## Cu8Al3 (space group C2/m)
HSE06 results
formation energy from the elements: -0.20 eV per atom

## Mo2SeTe3 (space group Pm), sheet, 1 layer
SG4 results
remark: doubtful: it includes the strain energy of another functional's geometry
formation energy from the elements: -0.37 eV per atom

## orthorhombic GaInO5Sr2 (space group #46)
rMS-RPBEl results
remark: doubtful: it includes the strain energy of another functional's geometry
formation energy from the elements: -2.10 eV per atom

## monoclinic Ag5F6 (space group #12)
HSE06 results
remark: doubtful: it includes the strain energy of another functional's geometry
formation energy from the elements: -1.00 eV per atom